With r²SCAN+U, we obtain for Ba2FeInO6 (space group P4/mmm) a perceptual lightness L* of 52, an a* of 4, a colour coordinate b* of -9 and a colour coordinate C* (CIELAB) of 10.